Computed values

MACE-MPA-0 (machine-learned potential) gives TiNb11 in #71 a lowest optical phonon frequency at Γ (imaginary shown as negative) of 92.01 cm⁻¹.
PET-OMAD-S (machine-learned potential) gives Hf4PtGa in I422 a lowest optical phonon frequency at Γ (imaginary shown as negative) of 69.34 cm⁻¹.
PET-OMat-S (machine-learned potential) predicts that NbMoRuNi in #216 has a lowest optical phonon frequency at Γ (imaginary shown as negative) of 123.6 cm⁻¹.
HSE06 gives Y3ScGeBiS2 in #6 a lowest optical phonon frequency at Γ (imaginary shown as negative) of 80.15 cm⁻¹.
PBEsol gives ordered Sn0.5Ge0.5S0.5Se0.5 in #59 a lowest optical phonon frequency at Γ (imaginary shown as negative) of -102.6 cm⁻¹.
HSE06 predicts that CoRu2Sb in #225 has a lowest optical phonon frequency at Γ (imaginary shown as negative) of 197.6 cm⁻¹.
PBEsol predicts that LiAgSnN2 in #115 has a lowest optical phonon frequency at Γ (imaginary shown as negative) of 14.48 cm⁻¹.
MACE-MPA-0 (machine-learned potential) predicts that BaAgBiS3 in #11 has a lowest optical phonon frequency at Γ (imaginary shown as negative) of 37.11 cm⁻¹.
PET-MAD-S 1.6+D3(BJ) (machine-learned potential) gives CO2 in #136 (at a pressure of 2 GPa) a lowest optical phonon frequency at Γ (imaginary shown as negative) of 126.3 cm⁻¹.
PET-MAD-S 1.6 (machine-learned potential) predicts that Cu9NTe3 in #221 has a lowest optical phonon frequency at Γ (imaginary shown as negative) of -70.10 cm⁻¹.
PBEsol gives Cd2Zn4SeTe5 in #156 a lowest optical phonon frequency at Γ (imaginary shown as negative) of 21.80 cm⁻¹.
PET-OMAD-S (machine-learned potential) predicts that Ba2PbS3 in P-3m1 has a lowest optical phonon frequency at Γ (imaginary shown as negative) of 35.64 cm⁻¹.